| Compound | Case | Method | Remark | Harmonic wavenumber [cm-1] |
|---|---|---|---|---|
| (101) surface of α-cristobalite SiO2 with 4.9 Q³ silanols/nm² | band of the bend of OH bonded to Ga and Si (one mode per cell) at the reacting site after the step Ga-O-H* + HfCl4 → Ga-O-HfCl3* + HCl (earlier: GaMe3 binds at O-H and loses Me as CH4, then H2O replaces the grafted group's Me with OH, releasing CH4 (twice)), slab model with a cell area of 1.6 nm² | rev-vdW-DF2 | such values missed their lab check in r2SCAN+rVV10; the product may have lower forms | 1002 |